r2SCAN meta-GGA run on Na9Sn4 (P6_3/mmc), Mössbauer signal from 119Sn nuclei finished: mean isomer shift δ with respect to CaSnO3 or SnO2 = 2.14 mm/s
r2SCAN meta-GGA run on NiSn (P6/mmm), Mössbauer signal from 119Sn nuclei finished: mean isomer shift δ with respect to CaSnO3 or SnO2 = 1.80 mm/s
r2SCAN meta-GGA run on HfTiNi2Sn2 (Pm), Mössbauer signal from 119Sn nuclei finished: mean isomer shift δ with respect to CaSnO3 or SnO2 = 1.48 mm/s
r2SCAN meta-GGA run on La2NiSn3 (Cm), 119Sn Mössbauer spectrum finished: mean isomer shift δ with respect to CaSnO3 or SnO2 = 2.02 mm/s
r²SCAN+rVV10 run on Sn3Sb2As (I4/mmm), Mössbauer signal from 119Sn nuclei finished: mean isomer shift δ with respect to CaSnO3 or SnO2 = 2.52 mm/s
r2SCAN meta-GGA run on Ca2RhSn2 (C2/m), Mössbauer signal from 119Sn nuclei finished: mean isomer shift δ with respect to CaSnO3 or SnO2 = 1.90 mm/s
r²SCAN+rVV10 run on Sn8Sb4Te3 (C2/m), Mössbauer signal from 119Sn nuclei finished: mean isomer shift δ with respect to CaSnO3 or SnO2 = 3.01 mm/s
r2SCAN meta-GGA run on NbSn (Cmcm), Mössbauer signal from 119Sn nuclei finished: mean isomer shift δ with respect to CaSnO3 or SnO2 = 1.83 mm/s
r2SCAN meta-GGA run on elemental tin (I4/m), Mössbauer signal from 119Sn nuclei finished: mean isomer shift δ with respect to CaSnO3 or SnO2 = 2.64 mm/s
r2SCAN meta-GGA run on Sn2(PO4)2(SO4) (Cc), Mössbauer signal from 119Sn nuclei finished: mean isomer shift δ with respect to CaSnO3 or SnO2 = -0.33 mm/s
r2SCAN meta-GGA run on Ca3Zn2Sn4 (C2/m), 119Sn Mössbauer spectrum finished: mean isomer shift δ with respect to CaSnO3 or SnO2 = 2.01 mm/s
r2SCAN meta-GGA run on ZrNi2Sn2 (P4/nmm), 119Sn Mössbauer spectrum finished: mean isomer shift δ with respect to CaSnO3 or SnO2 = 1.53 mm/s
r2SCAN meta-GGA run on Yb4Cu2Sn5 (Pmmn), 119Sn Mössbauer spectrum finished: mean isomer shift δ with respect to CaSnO3 or SnO2 = 1.96 mm/s
r²SCAN+rVV10 run on BaSn3Te4 (Cmmm), Mössbauer signal from 119Sn nuclei finished: mean isomer shift δ with respect to CaSnO3 or SnO2 = 3.66 mm/s
r2SCAN meta-GGA run on Ba3Rh2Sn2 (Pbcm), Mössbauer signal from 119Sn nuclei finished: mean isomer shift δ with respect to CaSnO3 or SnO2 = 1.89 mm/s
r2SCAN meta-GGA run on Co2Sn3 (P6_3/mmc), Mössbauer signal from 119Sn nuclei finished: mean isomer shift δ with respect to CaSnO3 or SnO2 = 1.89 mm/s
r2SCAN meta-GGA run on Mg5Sn2 (Cmcm), Mössbauer signal from 119Sn nuclei finished: mean isomer shift δ with respect to CaSnO3 or SnO2 = 2.02 mm/s
r2SCAN meta-GGA run on ScRu4Sn6 (I-42m), 119Sn Mössbauer spectrum finished: mean isomer shift δ with respect to CaSnO3 or SnO2 = 1.88 mm/s
r2SCAN meta-GGA run on La3ZnSn2 (Pnma), Mössbauer signal from 119Sn nuclei finished: mean isomer shift δ with respect to CaSnO3 or SnO2 = 1.85 mm/s
r2SCAN meta-GGA run on Sn2P5O15 (Pc), Mössbauer signal from 119Sn nuclei finished: mean isomer shift δ with respect to CaSnO3 or SnO2 = 2.86 mm/s
r2SCAN meta-GGA run on Na3Au2Sn4 (C2/m), Mössbauer signal from 119Sn nuclei finished: mean isomer shift δ with respect to CaSnO3 or SnO2 = 2.09 mm/s
r2SCAN meta-GGA run on CoPtSn4 (R-3m), Mössbauer signal from 119Sn nuclei finished: mean isomer shift δ with respect to CaSnO3 or SnO2 = 1.86 mm/s
r²SCAN+rVV10 run on Bi2Sn3S6 (C2/m), Mössbauer signal from 119Sn nuclei finished: mean isomer shift δ with respect to CaSnO3 or SnO2 = 3.66 mm/s
r2SCAN meta-GGA run on Sr3Zn4Sn4 (Immm), Mössbauer signal from 119Sn nuclei finished: mean isomer shift δ with respect to CaSnO3 or SnO2 = 1.81 mm/s